DFT results

Task: estimate the DD-r²SCANH with spin-orbit coupling result for Cu₂Ga₂SeTe₃ [C2].
Answer: DD-r²SCANH direct–fundamental gap difference Eg,dir − Eg 0.00 eV

Q: What does DD-r²SCANH with spin-orbit coupling give for Cs₂Se₂Te [Cmc2₁]?
A: The DD-r²SCANH direct–fundamental gap difference Eg,dir − Eg is 0.04 eV.